Relaxed structures from a DFT study of In on Pt's site at the 1/2⟨110⟩ edge dislocation in Pt (Fm-3m)

They can include metastable forms and reference structures, such as a clean host or a free molecule. Learned potentials proposed many of the starting structures, and made any amorphous part.

The defect in the dipole's cell (InPt743), relaxed in PBEsol with the first 504 atoms held:
744
Lattice="43.3988 0 0 0.072 27.0599 2.4003 0 0 9.6012" pbc="T T T"
Pt 17.412 1.173 0.75
Pt 43.316 1.232 0.742
Pt 14.518 1.335 0.722
Pt 2.809 1.381 0.715
Pt 5.726 1.518 0.681
Pt 11.602 1.488 0.688
Pt 8.665 1.58 0.66
Pt 23.445 7.534 0.747
Pt 37.28 7.6 0.739
Pt 20.682 7.667 0.737
Pt 40.041 7.738 0.734
Pt 17.937 7.819 0.743
Pt 42.781 7.883 0.747
Pt 40.439 1.08 0.767
Pt 26.212 7.436 0.76
Pt 28.977 7.391 0.767
Pt 31.743 7.41 0.764
Pt 34.511 7.485 0.752
Pt 2.082 8.025 0.79
Pt 15.229 7.973 0.779
Pt 12.57 8.113 0.848
Pt 4.732 8.146 0.865
Pt 9.952 8.165 0.94
Pt 7.347 8.165 0.953
Pt 4.16 3.632 1.438
Pt 13.181 3.594 1.448
Pt 7.147 3.736 1.368
Pt 10.206 3.72 1.379
Pt 38.896 3.206 1.547
Pt 18.976 3.287 1.53
Pt 16.093 3.446 1.497
Pt 41.762 3.354 1.523
Pt 1.244 3.5 1.489
Pt 21.845 3.13 1.555
Pt 36.039 3.062 1.568
Pt 27.621 9.682 1.561
Pt 30.361 9.668 1.561
Pt 33.1 9.714 1.558
Pt 24.885 9.754 1.558
Pt 35.837 9.81 1.553
Pt 22.155 9.873 1.556
Pt 38.565 9.943 1.554
Pt 19.439 10.027 1.564
Pt 41.279 10.098 1.567
Pt 16.738 10.197 1.588
Pt 0.58 10.257 1.594
Pt 3.273 10.402 1.622
Pt 14.047 10.358 1.616
Pt 5.969 10.489 1.647
Pt 11.354 10.469 1.641
Pt 41.15 17.002 1.604
Pt 0.471 17.15 1.611
Pt 16.879 17.1 1.604
Pt 14.154 17.236 1.605
Pt 3.203 17.269 1.608
Pt 5.941 17.346 1.603
Pt 11.42 17.329 1.602
Pt 8.681 17.368 1.6
Pt 8.66 10.507 1.666
Pt 8.688 5.866 1.974
Pt 5.533 5.843 2.118
Pt 2.531 5.758 2.249
Pt 11.842 5.82 2.151
Pt 20.533 5.422 2.327
Pt 37.377 5.354 2.34
Pt 40.203 5.492 2.32
Pt 17.694 5.571 2.301
Pt 43.044 5.632 2.295
Pt 14.817 5.712 2.26
Pt 4.418 26.31 2.348
Pt 31.757 5.147 2.376
Pt 26.166 5.177 2.37
Pt 34.561 5.232 2.36
Pt 23.356 5.284 2.35
Pt 20.851 12.245 2.371
Pt 37.163 12.164 2.366
Pt 39.872 12.318 2.374
Pt 18.147 12.415 2.383
Pt 42.578 12.48 2.388
Pt 1.885 12.632 2.4
Pt 15.444 12.582 2.395
Pt 4.597 12.744 2.408
Pt 12.735 12.714 2.404
Pt 7.311 12.796 2.412
Pt 10.022 12.786 2.411
Pt 15.608 19.448 2.42
Pt 42.407 19.356 2.429
Pt 1.774 19.486 2.419
Pt 4.543 19.587 2.405
Pt 7.31 19.64 2.396
Pt 10.076 19.632 2.397
Pt 12.842 19.562 2.407
Pt 39.183 25.865 2.411
Pt 18.806 25.957 2.397
Pt 42.058 26.018 2.387
Pt 15.921 26.121 2.374
Pt 1.537 26.17 2.368
Pt 13.036 26.275 2.353
Pt 1.36 1.307 3.129
Pt 15.967 1.255 3.136
Pt 13.063 1.415 3.107
Pt 4.264 1.453 3.1
Pt 10.136 1.548 3.07
Pt 7.193 1.566 3.065
Pt 35.895 7.538 3.145
Pt 22.062 7.597 3.141
Pt 19.306 7.742 3.137
Pt 38.662 7.667 3.135
Pt 41.415 7.81 3.138
Pt 39.002 1.004 3.178
Pt 18.854 1.091 3.163
Pt 41.877 1.156 3.155
Pt 27.594 7.406 3.165
Pt 30.36 7.392 3.167
Pt 33.126 7.441 3.159
Pt 24.828 7.48 3.154
Pt 16.577 7.897 3.157
Pt 0.738 7.955 3.165
Pt 13.893 8.047 3.209
Pt 3.413 8.092 3.224
Pt 38.496 14.54 3.175
Pt 19.528 14.634 3.18
Pt 41.202 14.703 3.189
Pt 16.824 14.803 3.191
Pt 0.512 14.858 3.198
Pt 14.113 14.948 3.196
Pt 3.228 14.984 3.2
Pt 11.395 15.045 3.199
Pt 5.949 15.063 3.201
Pt 8.673 15.086 3.201
Pt 40.861 21.53 3.245
Pt 17.132 21.625 3.233
Pt 0.288 21.669 3.225
Pt 3.105 21.793 3.205
Pt 14.31 21.76 3.21
Pt 5.91 21.883 3.187
Pt 8.705 21.911 3.182
Pt 11.502 21.864 3.191
Pt 6.042 8.174 3.312
Pt 11.258 8.158 3.294
Pt 8.649 8.152 3.365
Pt 5.642 3.694 3.805
Pt 8.679 3.743 3.753
Pt 11.704 3.664 3.817
Pt 20.412 3.208 3.944
Pt 40.328 3.28 3.936
Pt 17.537 3.367 3.915
Pt 43.2 3.428 3.908
Pt 14.642 3.522 3.876
Pt 2.696 3.568 3.866
Pt 37.467 3.132 3.958
Pt 26.252 9.711 3.96
Pt 28.991 9.667 3.962
Pt 31.731 9.684 3.96
Pt 23.519 9.808 3.956
Pt 34.469 9.757 3.956
Pt 20.795 9.947 3.958
Pt 37.202 9.873 3.952
Pt 39.924 10.019 3.959
Pt 18.087 10.111 3.975
Pt 42.631 10.178 3.98
Pt 1.927 10.334 4.009
Pt 15.392 10.281 4.002
Pt 12.701 10.422 4.028
Pt 4.62 10.455 4.034
Pt 39.795 16.923 3.995
Pt 18.236 17.021 3.999
Pt 42.508 17.078 4.01
Pt 1.836 17.214 4.011
Pt 15.518 17.173 4.006
Pt 4.572 17.314 4.006
Pt 12.788 17.289 4.004
Pt 7.311 17.365 4.002
Pt 10.051 17.356 4.001
Pt 42.165 23.816 4.018
Pt 15.818 23.917 4.005
Pt 1.624 23.961 3.997
Pt 4.471 24.086 3.977
Pt 12.964 24.055 3.982
Pt 7.304 24.162 3.959
Pt 10.127 24.151 3.961
Pt 7.317 10.505 4.061
Pt 10.005 10.495 4.056
Pt 7.119 5.864 4.41
Pt 10.266 5.852 4.442
Pt 4.008 5.808 4.603
Pt 13.348 5.773 4.622
Pt 21.946 5.351 4.739
Pt 38.789 5.422 4.731
Pt 19.116 5.496 4.715
Pt 16.263 5.643 4.684
Pt 41.62 5.563 4.709
Pt 1.079 5.698 4.677
Pt 11.596 26.341 4.74
Pt 5.856 26.368 4.736
Pt 8.725 26.417 4.723
Pt 27.565 5.142 4.778
Pt 30.359 5.126 4.781
Pt 24.762 5.225 4.761
Pt 33.158 5.183 4.77
Pt 35.968 5.289 4.751
Pt 35.806 12.097 4.764
Pt 22.205 12.166 4.768
Pt 38.518 12.239 4.769
Pt 19.498 12.329 4.777
Pt 41.225 12.399 4.781
Pt 16.796 12.501 4.79
Pt 0.532 12.559 4.795
Pt 3.24 12.694 4.805
Pt 14.09 12.654 4.8
Pt 5.954 12.777 4.811
Pt 8.666 12.799 4.812
Pt 11.379 12.758 4.808
Pt 41.029 19.284 4.829
Pt 0.39 19.424 4.825
Pt 16.989 19.379 4.824
Pt 3.159 19.541 4.813
Pt 14.225 19.51 4.814
Pt 5.927 19.62 4.8
Pt 8.693 19.644 4.795
Pt 11.458 19.604 4.801
Pt 40.621 25.941 4.799
Pt 17.364 26.039 4.785
Pt 0.098 26.094 4.778
Pt 2.978 26.243 4.759
Pt 14.478 26.2 4.764
Pt 43.316 1.232 5.543
Pt 14.518 1.335 5.522
Pt 2.809 1.381 5.516
Pt 5.725 1.518 5.482
Pt 11.602 1.488 5.488
Pt 8.665 1.58 5.461
Pt 23.445 7.534 5.547
Pt 37.28 7.6 5.54
Pt 20.682 7.667 5.538
Pt 40.041 7.738 5.535
Pt 17.937 7.819 5.544
Pt 42.781 7.883 5.548
Pt 40.439 1.08 5.568
Pt 17.412 1.173 5.55
Pt 26.212 7.436 5.561
Pt 28.977 7.391 5.568
Pt 31.743 7.41 5.564
Pt 34.511 7.485 5.552
Pt 2.082 8.025 5.591
Pt 15.229 7.973 5.579
Pt 12.57 8.113 5.649
Pt 39.849 14.621 5.582
Pt 18.177 14.72 5.586
Pt 42.556 14.782 5.594
Pt 1.869 14.926 5.6
Pt 15.47 14.881 5.594
Pt 4.588 15.03 5.601
Pt 12.755 15.003 5.598
Pt 7.311 15.082 5.602
Pt 10.034 15.073 5.6
Pt 42.275 21.6 5.635
Pt 1.698 21.734 5.615
Pt 15.719 21.695 5.622
Pt 4.509 21.844 5.595
Pt 12.904 21.818 5.6
Pt 7.308 21.906 5.583
Pt 10.102 21.896 5.585
Pt 4.732 8.146 5.665
Pt 9.952 8.165 5.741
Pt 7.347 8.165 5.753
Pt 4.16 3.632 6.238
Pt 13.181 3.594 6.249
Pt 7.147 3.735 6.168
Pt 10.206 3.72 6.18
Pt 38.896 3.205 6.348
Pt 18.976 3.287 6.331
Pt 16.093 3.446 6.298
Pt 41.762 3.354 6.324
Pt 1.244 3.5 6.29
Pt 21.845 3.13 6.356
Pt 36.039 3.062 6.368
Pt 27.621 9.682 6.362
Pt 30.361 9.668 6.362
Pt 33.1 9.714 6.358
Pt 24.885 9.754 6.358
Pt 35.837 9.81 6.354
Pt 22.155 9.873 6.356
Pt 38.565 9.943 6.354
Pt 19.439 10.027 6.365
Pt 41.279 10.098 6.368
Pt 16.738 10.197 6.388
Pt 0.58 10.257 6.395
Pt 3.273 10.402 6.422
Pt 14.048 10.358 6.416
Pt 5.969 10.489 6.448
Pt 11.354 10.469 6.441
Pt 41.15 17.002 6.404
Pt 0.471 17.15 6.412
Pt 16.879 17.1 6.404
Pt 14.154 17.236 6.406
Pt 3.203 17.269 6.409
Pt 5.941 17.346 6.404
Pt 11.42 17.329 6.403
Pt 8.681 17.368 6.401
Pt 40.733 23.742 6.43
Pt 17.25 23.84 6.417
Pt 0.196 23.89 6.408
Pt 3.049 24.027 6.387
Pt 14.389 23.989 6.393
Pt 5.89 24.133 6.367
Pt 11.543 24.111 6.371
Pt 8.715 24.169 6.358
Pt 8.66 10.507 6.466
Pt 8.688 5.866 6.775
Pt 5.533 5.843 6.918
Pt 2.531 5.758 7.05
Pt 11.842 5.82 6.951
Pt 20.533 5.422 7.128
Pt 37.377 5.354 7.141
Pt 40.203 5.492 7.121
Pt 17.694 5.571 7.102
Pt 43.044 5.632 7.095
Pt 14.817 5.712 7.061
Pt 4.418 26.31 7.148
Pt 7.292 26.408 7.126
Pt 10.159 26.393 7.129
Pt 31.757 5.147 7.177
Pt 26.166 5.177 7.171
Pt 34.561 5.232 7.161
Pt 23.356 5.284 7.151
Pt 20.851 12.245 7.172
Pt 37.163 12.164 7.166
Pt 39.872 12.318 7.175
Pt 18.147 12.415 7.183
Pt 42.578 12.48 7.188
Pt 1.885 12.632 7.2
Pt 15.444 12.582 7.196
Pt 4.597 12.744 7.208
Pt 12.735 12.714 7.205
Pt 7.311 12.796 7.213
Pt 10.022 12.786 7.211
Pt 15.608 19.448 7.22
Pt 42.407 19.356 7.229
Pt 1.774 19.486 7.22
Pt 4.543 19.587 7.206
Pt 7.31 19.64 7.197
Pt 10.076 19.632 7.197
Pt 12.842 19.562 7.208
Pt 39.183 25.865 7.211
Pt 18.806 25.957 7.197
Pt 42.058 26.018 7.188
Pt 15.921 26.121 7.175
Pt 1.537 26.17 7.169
Pt 13.036 26.275 7.153
Pt 1.36 1.307 7.93
Pt 15.967 1.255 7.937
Pt 13.063 1.415 7.907
Pt 4.264 1.453 7.901
Pt 10.136 1.548 7.87
Pt 7.193 1.566 7.866
Pt 35.895 7.538 7.946
Pt 22.062 7.597 7.942
Pt 19.306 7.742 7.938
Pt 38.662 7.667 7.936
Pt 41.415 7.81 7.938
Pt 39.002 1.004 7.978
Pt 18.854 1.091 7.963
Pt 41.877 1.156 7.956
Pt 27.594 7.406 7.965
Pt 30.36 7.392 7.967
Pt 33.126 7.441 7.959
Pt 24.828 7.48 7.954
Pt 16.577 7.897 7.957
Pt 0.738 7.955 7.966
Pt 13.893 8.047 8.01
Pt 3.413 8.092 8.025
Pt 38.496 14.54 7.975
Pt 19.528 14.634 7.98
Pt 41.202 14.703 7.989
Pt 16.824 14.803 7.991
Pt 0.512 14.858 7.998
Pt 14.113 14.948 7.997
Pt 3.228 14.984 8.001
Pt 11.395 15.045 7.999
Pt 5.949 15.063 8.002
Pt 8.673 15.086 8.002
Pt 40.861 21.53 8.046
Pt 17.132 21.625 8.033
Pt 0.288 21.669 8.025
Pt 3.105 21.793 8.005
Pt 14.31 21.76 8.011
Pt 5.91 21.883 7.988
Pt 8.705 21.911 7.982
Pt 11.502 21.864 7.991
Pt 6.042 8.174 8.112
Pt 11.258 8.158 8.095
Pt 8.649 8.152 8.166
Pt 5.642 3.694 8.605
Pt 8.679 3.743 8.554
Pt 11.704 3.664 8.617
Pt 20.412 3.208 8.744
Pt 40.328 3.28 8.737
Pt 17.537 3.367 8.716
Pt 43.2 3.428 8.709
Pt 14.642 3.523 8.676
Pt 2.696 3.568 8.667
Pt 37.467 3.132 8.758
Pt 26.252 9.711 8.76
Pt 28.991 9.667 8.763
Pt 31.731 9.684 8.761
Pt 23.519 9.808 8.757
Pt 34.469 9.757 8.756
Pt 20.795 9.947 8.759
Pt 37.202 9.873 8.753
Pt 39.924 10.019 8.759
Pt 18.087 10.111 8.775
Pt 42.631 10.178 8.78
Pt 1.927 10.334 8.809
Pt 15.392 10.281 8.803
Pt 12.701 10.422 8.828
Pt 4.62 10.455 8.834
Pt 39.795 16.923 8.795
Pt 18.236 17.021 8.799
Pt 42.508 17.078 8.81
Pt 1.836 17.214 8.811
Pt 15.518 17.173 8.807
Pt 4.572 17.314 8.806
Pt 12.788 17.289 8.805
Pt 7.311 17.365 8.802
Pt 10.051 17.356 8.802
Pt 42.165 23.816 8.819
Pt 15.818 23.917 8.805
Pt 1.624 23.961 8.798
Pt 4.471 24.086 8.777
Pt 12.964 24.055 8.782
Pt 7.304 24.162 8.76
Pt 10.127 24.151 8.762
Pt 7.317 10.505 8.862
Pt 10.005 10.495 8.857
Pt 7.119 5.864 9.211
Pt 10.266 5.852 9.242
Pt 4.008 5.808 9.403
Pt 13.348 5.773 9.423
Pt 21.946 5.351 9.539
Pt 38.789 5.422 9.531
Pt 19.116 5.496 9.516
Pt 16.263 5.643 9.485
Pt 41.62 5.563 9.51
Pt 1.079 5.698 9.477
Pt 11.596 26.341 9.541
Pt 5.856 26.368 9.536
Pt 8.725 26.417 9.523
Pt 27.565 5.142 9.578
Pt 30.359 5.126 9.581
Pt 24.762 5.225 9.562
Pt 33.158 5.183 9.57
Pt 35.968 5.289 9.551
Pt 35.806 12.097 9.564
Pt 22.205 12.166 9.569
Pt 38.518 12.239 9.57
Pt 19.498 12.329 9.577
Pt 41.225 12.399 9.581
Pt 16.796 12.501 9.59
Pt 0.532 12.559 9.595
Pt 3.24 12.694 9.605
Pt 14.09 12.654 9.601
Pt 5.954 12.777 9.611
Pt 8.666 12.799 9.613
Pt 11.379 12.758 9.609
Pt 41.029 19.284 9.63
Pt 0.39 19.424 9.626
Pt 16.989 19.379 9.625
Pt 3.159 19.541 9.613
Pt 14.225 19.51 9.614
Pt 5.927 19.62 9.6
Pt 8.693 19.644 9.596
Pt 11.458 19.604 9.602
Pt 40.621 25.941 9.599
Pt 17.364 26.039 9.586
Pt 0.098 26.094 9.578
Pt 2.978 26.243 9.559
Pt 14.478 26.2 9.565
Pt 39.849 14.621 10.383
Pt 18.177 14.72 10.386
Pt 42.556 14.782 10.395
Pt 1.869 14.926 10.4
Pt 15.47 14.881 10.395
Pt 4.588 15.03 10.401
Pt 12.755 15.003 10.398
Pt 7.311 15.082 10.402
Pt 10.034 15.073 10.401
Pt 42.275 21.6 10.436
Pt 1.698 21.734 10.415
Pt 15.719 21.695 10.422
Pt 4.509 21.844 10.396
Pt 12.904 21.818 10.4
Pt 7.308 21.906 10.383
Pt 10.102 21.896 10.385
Pt 40.733 23.742 11.23
Pt 17.25 23.84 11.217
Pt 0.196 23.89 11.208
Pt 3.049 24.027 11.188
Pt 14.389 23.989 11.194
Pt 5.89 24.133 11.167
Pt 11.543 24.111 11.171
Pt 8.715 24.169 11.158
Pt 7.292 26.408 11.927
Pt 10.159 26.393 11.93
Pt 28.937 0.611 0.83
Pt 26.073 0.701 0.81
Pt 31.798 0.66 0.82
Pt 23.184 0.85 0.793
Pt 34.681 0.785 0.804
Pt 37.565 0.93 0.788
Pt 20.295 1.011 0.775
Pt 27.669 16.528 1.52
Pt 30.362 16.507 1.512
Pt 24.974 16.619 1.54
Pt 33.057 16.568 1.531
Pt 27.539 2.888 1.593
Pt 30.359 2.869 1.598
Pt 33.19 2.943 1.583
Pt 24.703 2.99 1.574
Pt 35.749 16.69 1.555
Pt 22.284 16.769 1.564
Pt 38.444 16.842 1.583
Pt 19.588 16.937 1.59
Pt 29.032 18.879 2.191
Pt 31.631 18.847 2.263
Pt 26.429 18.877 2.29
Pt 34.263 18.933 2.345
Pt 28.962 5.124 2.381
Pt 29.001 11.946 2.364
Pt 26.277 11.992 2.365
Pt 31.726 11.962 2.363
Pt 34.448 12.04 2.363
Pt 23.56 12.096 2.366
Pt 23.785 19.001 2.367
Pt 21.093 19.15 2.409
Pt 36.939 19.066 2.398
Pt 39.658 19.21 2.425
Pt 18.363 19.303 2.424
Pt 24.603 25.637 2.447
Pt 36.302 25.722 2.439
Pt 21.692 25.798 2.425
Pt 30.454 25.449 2.487
Pt 27.534 25.477 2.475
Pt 33.388 25.578 2.461
Pt 27.503 0.646 3.221
Pt 30.369 0.623 3.227
Pt 33.254 0.73 3.218
Pt 24.616 0.783 3.207
Pt 21.735 0.93 3.186
Pt 36.128 0.856 3.198
Pt 27.651 14.246 3.157
Pt 30.366 14.229 3.156
Pt 24.936 14.326 3.16
Pt 33.081 14.279 3.156
Pt 35.791 14.391 3.163
Pt 22.23 14.466 3.168
Pt 22.817 21.336 3.292
Pt 35.152 21.27 3.316
Pt 38.028 21.39 3.27
Pt 19.958 21.476 3.257
Pt 25.766 21.222 3.367
Pt 32.16 21.185 3.426
In 28.975 21.147 3.575
Pt 29.016 16.52 3.907
Pt 31.708 16.532 3.92
Pt 26.321 16.563 3.929
Pt 34.403 16.622 3.943
Pt 26.123 2.933 3.986
Pt 28.949 2.866 3.999
Pt 31.772 2.898 3.994
Pt 34.614 3 3.977
Pt 23.274 3.058 3.966
Pt 23.629 16.689 3.952
Pt 37.095 16.764 3.969
Pt 20.938 16.852 3.979
Pt 39.301 23.668 4.044
Pt 18.682 23.762 4.031
Pt 33.5 23.404 4.124
Pt 24.473 23.46 4.101
Pt 36.423 23.527 4.078
Pt 21.56 23.606 4.061
Pt 27.433 23.313 4.166
Pt 30.524 23.291 4.196
Pt 30.337 18.852 4.632
Pt 27.724 18.847 4.651
Pt 25.108 18.931 4.729
Pt 32.947 18.879 4.704
Pt 30.363 11.948 4.763
Pt 24.918 12.038 4.766
Pt 27.638 11.962 4.764
Pt 33.087 11.996 4.763
Pt 35.597 18.996 4.774
Pt 22.443 19.073 4.791
Pt 38.294 19.137 4.816
Pt 19.732 19.227 4.821
Pt 34.856 25.649 4.849
Pt 23.138 25.717 4.835
Pt 37.745 25.792 4.825
Pt 20.247 25.877 4.81
Pt 28.992 25.445 4.893
Pt 31.952 25.534 4.884
Pt 26.04 25.578 4.868
Pt 28.937 0.619 5.62
Pt 26.068 0.701 5.611
Pt 31.801 0.658 5.62
Pt 34.687 0.787 5.611
Pt 23.178 0.852 5.599
Pt 37.566 0.93 5.59
Pt 20.294 1.011 5.576
Pt 29.008 14.226 5.556
Pt 31.722 14.248 5.556
Pt 26.294 14.277 5.559
Pt 34.435 14.33 5.559
Pt 23.584 14.391 5.564
Pt 20.88 14.548 5.575
Pt 37.143 14.463 5.569
Pt 18.545 21.551 5.646
Pt 33.683 21.223 5.746
Pt 24.272 21.274 5.713
Pt 36.596 21.326 5.687
Pt 21.385 21.404 5.671
Pt 39.445 21.459 5.658
Pt 27.276 21.175 5.893
Pt 30.615 21.159 5.975
Pt 27.672 16.525 6.323
Pt 30.358 16.512 6.314
Pt 24.975 16.619 6.341
Pt 33.055 16.57 6.333
Pt 27.538 2.888 6.394
Pt 30.36 2.868 6.399
Pt 33.189 2.941 6.386
Pt 24.702 2.989 6.377
Pt 35.748 16.69 6.356
Pt 22.285 16.769 6.366
Pt 38.443 16.842 6.384
Pt 19.589 16.937 6.391
Pt 20.122 23.683 6.445
Pt 25.929 23.39 6.53
Pt 23.008 23.531 6.48
Pt 34.973 23.463 6.5
Pt 37.862 23.596 6.46
Pt 28.965 23.255 6.578
Pt 32.04 23.343 6.558
Pt 29.032 18.874 7.003
Pt 31.637 18.848 7.063
Pt 26.422 18.873 7.088
Pt 34.264 18.936 7.143
Pt 28.962 5.124 7.181
Pt 29.001 11.944 7.164
Pt 26.277 11.992 7.165
Pt 31.726 11.963 7.163
Pt 34.448 12.04 7.163
Pt 23.559 12.096 7.166
Pt 23.784 19.002 7.165
Pt 21.094 19.15 7.21
Pt 36.938 19.065 7.198
Pt 39.657 19.211 7.227
Pt 18.364 19.304 7.226
Pt 36.303 25.721 7.24
Pt 21.691 25.798 7.225
Pt 27.522 25.483 7.269
Pt 30.463 25.452 7.278
Pt 24.588 25.642 7.253
Pt 33.404 25.583 7.268
Pt 27.509 0.641 8.02
Pt 30.364 0.618 8.027
Pt 33.236 0.715 8.013
Pt 24.632 0.771 8.003
Pt 21.739 0.931 7.989
Pt 36.125 0.857 8
Pt 27.65 14.239 7.96
Pt 30.365 14.224 7.957
Pt 24.937 14.327 7.961
Pt 33.08 14.281 7.957
Pt 35.791 14.391 7.964
Pt 22.231 14.466 7.969
Pt 22.816 21.337 8.094
Pt 35.153 21.271 8.116
Pt 38.02 21.391 8.073
Pt 19.966 21.477 8.059
Pt 25.714 21.215 8.177
Pt 32.23 21.18 8.234
Pt 28.954 21.159 8.359
Pt 29.015 16.511 8.711
Pt 31.709 16.529 8.723
Pt 26.32 16.563 8.733
Pt 34.403 16.623 8.743
Pt 26.125 2.93 8.785
Pt 28.949 2.864 8.8
Pt 31.771 2.895 8.793
Pt 34.612 2.998 8.777
Pt 23.277 3.057 8.766
Pt 23.629 16.69 8.752
Pt 37.095 16.764 8.77
Pt 20.938 16.852 8.779
Pt 39.298 23.668 8.845
Pt 18.685 23.762 8.831
Pt 27.437 23.306 8.944
Pt 33.517 23.408 8.935
Pt 24.46 23.463 8.91
Pt 36.421 23.53 8.883
Pt 21.562 23.609 8.865
Pt 30.517 23.275 8.963
Pt 27.733 18.849 9.43
Pt 30.33 18.843 9.412
Pt 25.112 18.93 9.536
Pt 32.944 18.877 9.511
Pt 30.363 11.944 9.564
Pt 24.917 12.037 9.566
Pt 27.638 11.96 9.565
Pt 33.088 11.994 9.563
Pt 35.593 18.998 9.575
Pt 22.447 19.075 9.592
Pt 38.292 19.137 9.616
Pt 19.734 19.228 9.621
Pt 23.141 25.72 9.642
Pt 37.745 25.794 9.627
Pt 20.247 25.878 9.612
Pt 28.994 25.453 9.666
Pt 31.923 25.504 9.674
Pt 26.065 25.553 9.659
Pt 34.853 25.652 9.657
Pt 29.008 14.225 10.357
Pt 31.725 14.24 10.355
Pt 26.291 14.273 10.359
Pt 34.437 14.329 10.36
Pt 23.582 14.391 10.365
Pt 20.879 14.548 10.375
Pt 37.144 14.463 10.37
Pt 18.545 21.551 10.445
Pt 24.277 21.274 10.535
Pt 36.591 21.328 10.493
Pt 21.388 21.405 10.477
Pt 39.444 21.459 10.457
Pt 27.295 21.174 10.627
Pt 33.679 21.222 10.575
Pt 30.606 21.151 10.683
Pt 20.12 23.684 11.246
Pt 25.951 23.383 11.327
Pt 23.011 23.534 11.287
Pt 34.969 23.466 11.309
Pt 37.863 23.597 11.262
Pt 28.972 23.252 11.36
Pt 32.013 23.335 11.352
